Simulation summary

[r²SCAN+U+rVV10] triclinic Mo₆NaBr₁₃ [P-1]: mean Bader atomic volume of sodium = 10.1 Å^3, mean Bader atomic volume of molybdenum = 13.8 Å^3, mean Bader atomic volume of bromine = 34.5 Å^3
[r²SCAN+rVV10] monoclinic HgKAsSe₃ [P2₁/m]: mean Bader atomic volume of potassium = 21.5 Å^3, mean Bader atomic volume of mercury = 23.8 Å^3, mean Bader atomic volume of arsenic = 18.5 Å^3, mean Bader atomic volume of selenium = 32.6 Å^3
[r²SCAN+rVV10] rhombohedral BaNa₄P₂ [R-3m]: mean Bader atomic volume of sodium = 10.9 Å^3, mean Bader atomic volume of barium = 30.3 Å^3, mean Bader atomic volume of phosphorus = 50.5 Å^3
[r²SCAN+rVV10] C10H8F3NO [P-1]: mean Bader atomic volume of carbon = 8.8 Å^3, mean Bader atomic volume of hydrogen = 6.2 Å^3, mean Bader atomic volume of oxygen = 17.6 Å^3, mean Bader atomic volume of nitrogen = 11.2 Å^3, mean Bader atomic volume of fluorine = 14.9 Å^3
[DFT (r2SCAN)] tetragonal AlTi₂B₂ [P4/mbm]: mean Bader atomic volume of titanium = 9.4 Å^3, mean Bader atomic volume of aluminum = 8.4 Å^3, mean Bader atomic volume of boron = 14.2 Å^3
[r²SCAN+rVV10] tetragonal Ba₈Sb₅Cl [I-4]: mean Bader atomic volume of barium = 31.0 Å^3, mean Bader atomic volume of antimony = 55.0 Å^3, mean Bader atomic volume of chlorine = 38.5 Å^3
[r²SCAN+U] Sr2MnPdO6 [R-3m]: mean Bader atomic volume of strontium = 16.4 Å^3, mean Bader atomic volume of manganese = 6.5 Å^3, mean Bader atomic volume of palladium = 10.3 Å^3, mean Bader atomic volume of oxygen = 12.4 Å^3
[DFT (r2SCAN)] rhombohedral Pd₆Ba₂SbAs [R-3m]: mean Bader atomic volume of barium = 27.6 Å^3, mean Bader atomic volume of palladium = 22.1 Å^3, mean Bader atomic volume of antimony = 24.1 Å^3, mean Bader atomic volume of arsenic = 17.8 Å^3
[r²SCAN+rVV10] triclinic C₁₆H₁₀CuN₁₂ [P-1]: mean Bader atomic volume of copper = 10.4 Å^3, mean Bader atomic volume of carbon = 9.1 Å^3, mean Bader atomic volume of nitrogen = 16.2 Å^3, mean Bader atomic volume of hydrogen = 5.3 Å^3
[r²SCAN+U] tetragonal CrSbO₄ (chromium antimonate) [I4₁md]: mean Bader atomic volume of chromium = 7.8 Å^3, mean Bader atomic volume of antimony = 8.9 Å^3, mean Bader atomic volume of oxygen = 12.1 Å^3
[DFT (r2SCAN)] Zr4CoCuAs2 [Pm]: mean Bader atomic volume of zirconium = 15.2 Å^3, mean Bader atomic volume of cobalt = 18.7 Å^3, mean Bader atomic volume of copper = 18.5 Å^3, mean Bader atomic volume of arsenic = 22.5 Å^3
[r²SCAN+rVV10] CuAlBr4 [P-42c]: mean Bader atomic volume of copper = 15.7 Å^3, mean Bader atomic volume of aluminum = 5.4 Å^3, mean Bader atomic volume of bromine = 36.4 Å^3
[r²SCAN+rVV10] monoclinic CH₆O₈P₂Pu [P2₁/c]: mean Bader atomic volume of plutonium = 15.4 Å^3, mean Bader atomic volume of hydrogen = 3.1 Å^3, mean Bader atomic volume of carbon = 12.5 Å^3, mean Bader atomic volume of phosphorus = 3.3 Å^3, mean Bader atomic volume of oxygen = 15.1 Å^3
[DFT (r2SCAN)] La3MgPt [C2/m]: mean Bader atomic volume of lanthanum = 29.4 Å^3, mean Bader atomic volume of magnesium = 32.7 Å^3, mean Bader atomic volume of platinum = 31.9 Å^3
[DFT (r2SCAN)] Mo3Rh5 [Cmmm]: mean Bader atomic volume of molybdenum = 13.1 Å^3, mean Bader atomic volume of rhodium = 15.0 Å^3
[DFT (r2SCAN)] cubic PuCdRb₂O₆ [Fm-3m]: mean Bader atomic volume of rubidium = 21.9 Å^3, mean Bader atomic volume of cadmium = 14.1 Å^3, mean Bader atomic volume of plutonium = 12.5 Å^3, mean Bader atomic volume of oxygen = 14.0 Å^3
[DFT (r2SCAN)] monoclinic YBa₂F₈ [C2/m]: mean Bader atomic volume of barium = 22.0 Å^3, mean Bader atomic volume of yttrium = 12.3 Å^3, mean Bader atomic volume of fluorine = 13.8 Å^3
[DFT (r2SCAN)] monoclinic RbTh₂P₃O₁₂ [C2/c]: mean Bader atomic volume of rubidium = 25.3 Å^3, mean Bader atomic volume of thorium = 16.9 Å^3, mean Bader atomic volume of phosphorus = 2.8 Å^3, mean Bader atomic volume of oxygen = 14.9 Å^3
[DFT (r2SCAN)] tetragonal Pt₆ZrY [P4/mmm]: mean Bader atomic volume of yttrium = 12.2 Å^3, mean Bader atomic volume of zirconium = 11.4 Å^3, mean Bader atomic volume of platinum = 18.3 Å^3
[r²SCAN+rVV10] orthorhombic MnCs₂S₂ [Ibam]: mean Bader atomic volume of cesium = 38.0 Å^3, mean Bader atomic volume of manganese = 12.9 Å^3, mean Bader atomic volume of sulfur = 35.1 Å^3
[DFT (r2SCAN)] rhombohedral Cu₄MgSc₂La [R-3m]: mean Bader atomic volume of lanthanum = 24.4 Å^3, mean Bader atomic volume of scandium = 12.5 Å^3, mean Bader atomic volume of magnesium = 6.2 Å^3, mean Bader atomic volume of copper = 24.3 Å^3
[DFT (r2SCAN)] monoclinic Ga₂Rh₃Sc₂ [C2/m]: mean Bader atomic volume of scandium = 10.2 Å^3, mean Bader atomic volume of rhodium = 20.8 Å^3, mean Bader atomic volume of gallium = 14.9 Å^3
[r²SCAN+rVV10] orthorhombic Rb₂As₂P [Fmmm]: mean Bader atomic volume of rubidium = 29.9 Å^3, mean Bader atomic volume of arsenic = 35.5 Å^3, mean Bader atomic volume of phosphorus = 35.5 Å^3
[DFT (r2SCAN)] orthorhombic ZnFeZr₃ [Fmmm]: mean Bader atomic volume of zirconium = 17.8 Å^3, mean Bader atomic volume of iron = 20.5 Å^3, mean Bader atomic volume of zinc = 22.2 Å^3
[DFT (r2SCAN)] V12AlSn3 [Pmmm]: mean Bader atomic volume of vanadium = 13.5 Å^3, mean Bader atomic volume of aluminum = 15.8 Å^3, mean Bader atomic volume of tin = 23.1 Å^3
[DFT (r2SCAN)] orthorhombic Cu₃SrSi [Imma]: mean Bader atomic volume of strontium = 19.4 Å^3, mean Bader atomic volume of copper = 16.9 Å^3, mean Bader atomic volume of silicon = 20.0 Å^3
[r²SCAN+U+rVV10] chalcophanite (ZnMn₃O₇·3H₂O): mean Bader atomic volume of zinc = 8.7 Å^3, mean Bader atomic volume of manganese = 6.7 Å^3, mean Bader atomic volume of oxygen = 12.6 Å^3, mean Bader atomic volume of hydrogen = 1.6 Å^3
[DFT (r2SCAN)] tetragonal In₂AuIr₂La₅ [P4/mbm]: mean Bader atomic volume of lanthanum = 24.0 Å^3, mean Bader atomic volume of iridium = 28.7 Å^3, mean Bader atomic volume of gold = 33.7 Å^3, mean Bader atomic volume of indium = 36.8 Å^3
[DFT (r2SCAN)] orthorhombic BiSc₄SbN [Cmcm]: mean Bader atomic volume of scandium = 12.1 Å^3, mean Bader atomic volume of bismuth = 40.8 Å^3, mean Bader atomic volume of antimony = 40.4 Å^3, mean Bader atomic volume of nitrogen = 14.3 Å^3
[DFT (r2SCAN)] Ti3Mn2Ru [P4/mmm]: mean Bader atomic volume of titanium = 10.1 Å^3, mean Bader atomic volume of manganese = 16.9 Å^3, mean Bader atomic volume of ruthenium = 20.1 Å^3
[r²SCAN+U] monoclinic NpRb₄I₇ [C2/m]: mean Bader atomic volume of rubidium = 31.6 Å^3, mean Bader atomic volume of neptunium = 23.3 Å^3, mean Bader atomic volume of iodine = 59.2 Å^3
[r²SCAN+rVV10] orthorhombic Sr₂OIF [Cmme]: mean Bader atomic volume of strontium = 18.9 Å^3, mean Bader atomic volume of oxygen = 16.8 Å^3, mean Bader atomic volume of iodine = 50.9 Å^3, mean Bader atomic volume of fluorine = 15.4 Å^3